DFT results

## SnGePb$_{4}$ [No. 8], under uniaxial strain of -3% in the [010] direction
OFR2 results
density of states within about 0.2 eV of the Fermi energy: 0.221 states/eV per atom

## L12 PtCu$_{3}$
rVV10 results
remark: doubtful
⟨v$_{F}$⟩: 5.054 10⁵ m/s

## HfTi2SnS8 [P3m1], at 3 GPa
r²SCAN+rVV10 results
calculated E$_{gap}$: 0.46 eV

## Fe$_{2}$PdCo$_{6}$ [No. 12]
SevenNet-0 (machine-learned potential) results
mean atomic volume: 11.5 A^3/atom